DFT results

| formula | space group | system | theory | remark | formation energy [eV/atom] | observed |
|---|---|---|---|---|---|---|
| LaV₂ | P6/mmm, No. 191 | - | DFT (PBEsol) | not the ground state; doubtful | 0.7 | - |
| HfTe2 | P63mc | - | MACE-MPA-0 (machine-learned potential) | doubtful: it includes the strain energy of another functional's geometry | -0.9 | - |
| PtNi3SiGe | P-6m2 | - | DFT (r2SCAN) | - | -0.3 | - |
| Au₃Cu | I4/mmm, No. 139 | - | DFT (PBEsol) | - | 0.0 | Au3Cu (phase not stated): formation enthalpy -16.1 kJ/mol (298 K) |
| Y₃Mn₃Zn₂N₂ | R3̄m, No. 166 | - | PET-OMat-S (machine-learned potential) | - | -0.4 | - |
| MgZnTiO₄ | Cm, No. 8 | - | DFT (r2SCAN) | - | -2.7 | - |
| CuZn₅O₆ | P3m1, No. 156 | - | PBEsol+D3 | doubtful: it includes the strain energy of another functional's geometry | -1.3 | - |
| Au₂ZnGeS₄ | Pmn2₁, No. 31 | - | PET-OMAD-S (machine-learned potential) | - | -0.3 | - |
| Sn2H6Cl5SeTa | Cmc21 | - | r²SCAN+D3(BJ)+SOC | doubtful: it includes the strain energy of another functional's geometry | -0.6 | - |
| AlB2N3 | Cmc21 | - | PET-OMAD-S (machine-learned potential) | - | -1.3 | - |
| Hg₂Sn₂STe₃ | Pmmm, No. 47 | - | DFT (PBEsol) | - | -0.2 | - |
| TaNiGa | F4̄3m, No. 216 | - | hybrid DFT (HSE06) | doubtful: it includes the strain energy of another functional's geometry | -0.4 | - |
| Ba₂Ag₄InGe₃ | P4̄m2, No. 115 | - | DFT (r2SCAN) | - | -0.3 | - |
| La3FeO6 | Cmc21 | spins ferromagnetic | optB88-vdW | doubtful: it includes the strain energy of another functional's geometry | -3.3 | - |
| Y2CoRu2 | Immm | - | MACE-MPA-0 (machine-learned potential) | - | -0.2 | - |
| Mg₄CdHgSe₆ | P1, No. 1 | - | MACE-MPA-0 (machine-learned potential) | - | -1.0 | - |
| FePt₁₂In₃ | P4/mmm, No. 123 | - | DFT (r2SCAN) | - | -0.4 | - |
| Cs₂Eu₂AsSb | P4mm, No. 99 | - | DFT (PBEsol) | - | -0.8 | - |
| VPt2SSe5 | P3m1 | spins ferromagnetic | rVV10 | - | -0.4 | - |
| Nb₂V₂Cr₆CoNi | P2/m, No. 10 | - | DFT (r2SCAN) | - | 0.2 | - |
| TaAlW₂Mo₂ | I4/mmm, No. 139 | - | hybrid DFT (HSE06) | - | 0.0 | - |
| VMo2C2 | R-3m | - | DFT (PBEsol) | - | -0.3 | - |
| SrNb₂O₆ | Pmma, No. 51 | - | DFT (r2SCAN) | - | -3.1 | - |
| Cd2Cu2PAs | P-6m2 | - | rSCAN | - | 0.0 | - |